Computed values

Formula	Space group	System	Functional	Calculated max. energy gap near EF [eV]	Calculated HOMO-LUMO gap [eV]
PtPbBi6I12	R-3	Se substituting for I (2-fold site), 1 in 24	DFT (LDA)	0.866	0.000